First-principles data

At the DFT (r2SCAN) level, AgCu$_4$ (P4/nmm, #129) shows a density of states within about 0.4 eV of the Fermi level of 0.291 states/eV per atom.
According to DFT-PBEsol, the neutral point defect Ti$_{i}$ in Mg$_7$TiH$_{16}$ (Fm$\bar{3}$m, #225) (24-atom host supercell) has a density of states within about 0.4 eV of the Fermi level of 0.152 states/eV per atom, a net spin moment of the cell of 0.000 μB and a largest spin moment on one atom of 0.000 μB.